Computed values

* Ca2GeSe4 (P21): r2SCAN+rVV10 E_form -1.41 eV atom⁻¹
* tetragonal K2ZnSnSe4 (I-42m): r2SCAN+rVV10 E_form -1.01 eV atom⁻¹